Calculated properties

the reaction Ru(tmm)(CO)3* → Ru(tmm)(CO)2* + CO* on Ru(10-15) (tmm: trimethylenemethane) was studied in harmonic transition-state theory on rev-vdW-DF2 (remark: this method missed its lab check on barriers; an earlier saddle may be higher; it probably has a faster way to split; the saddle is mainly another motion than the bond's breaking), where its log10(k1/s⁻¹), forward step, T = 200 °C equals 11.5, its log10(k1/s⁻¹), forward step, T = 300 °C equals 11.7, its log10(k1/s⁻¹), forward step, T = 400 °C equals 11.9, its log10 of the reverse reaction rate per site in s⁻¹ at unit coverages and 300 °C equals 2.9 and its reactive sticking coefficient at 300 °C (log10) equals 0.0. the reaction Mo(CH2CHCH2)* + H* → Mo* + CH3CHCH2* on Mo(110) was studied in harmonic transition-state theory on rev-vdW-DF2 (remark: this method missed its lab check on barriers), where its log10 k_fwd (s⁻¹ per site, unit coverages) at 200 °C equals 0.2, its log10 k_fwd (s⁻¹ per site, unit coverages) at 300 °C equals 2.6, its log10 k_fwd (s⁻¹ per site, unit coverages) at 400 °C equals 4.2 and its log10 of the reverse reaction rate per site in s⁻¹ at unit coverages and 300 °C equals 8.0.